ZnSnSiO₅ [C2/c]
functional: r2SCAN
calculated band-gap energy: 3.32 eV

Rh₈Pt, thin (110)-oriented layer, parent-cubic {100} orientation, thickness of about 11 Å, with replacement of the outermost rhodium by gold
functional: r2SCAN
work function: 5.29 eV

Mg₂Al₂S₂Se₃ [P-3m1], two-dimensional crystal, 1-layer slab
functional: rVV10
VBM depth below vacuum: 4.88 eV

tetragonal SiS2 [I-42d], Ru substituting for Si, 1 in 8
functional: OFR2
median of the optical transition energies: 5.375 eV